Crystal, Space group, Case, Functional, Remark, Result
Si (silicon), "Fd-3m, no. 227", "Si-site Mg impurity at the 30-degree Shockley partial dislocation, Burgers vector 1/6⟨112⟩, line along ⟨110⟩, glide plane (111), core structure: glide set, with its core atoms paired along the line, one defect per 15.4 Å of line", r2SCAN, this method missed its lab check, "binding energy to the dislocation (positive if they attract, Fermi level 0.14 eV above the valence band) 1.11 eV; binding energy to the dislocation (positive if they attract, Fermi level 0.73 eV above the valence band) 0.81 eV"
Ge (germanium), "Fd-3m, no. 227", "Ge-site P impurity at the 90-degree Shockley partial dislocation, Burgers vector 1/6⟨112⟩, line along ⟨110⟩, glide plane (111), core structure: glide set, with the double-period reconstruction, one defect per 16.1 Å of line", HSE06 on r2SCAN geometries, the same calculation in r2SCAN missed its lab check in Si; an electronic state is unsure, "binding energy to the dislocation (positive if they attract, charge +1) 0.39 eV"
Ni (nickel), "Fm-3m, no. 225", "substitutional Al (Ni site) at the 1/2⟨110⟩ dislocation of edge character, b = 1/2⟨110⟩, line direction ⟨112⟩, slip plane (111), defect spacing of 8.7 Å along the line", r2SCAN on RPBE geometries, this method missed its lab check, binding energy to the dislocation (positive if they attract) 0.24 eV
Ru (ruthenium), "P63/mmc, no. 194", "Ti_Ru at the prismatic ⟨a⟩ edge dislocation, slip vector 1/3⟨11-20⟩, slip plane (1-100), dislocation line parallel to [0001], linear defect density 1 per 8.5 Å", RPBE on PBEsol geometries, the same calculation in r2SCAN missed its lab check in other metals, binding energy to the dislocation (positive if they attract) 1.07 eV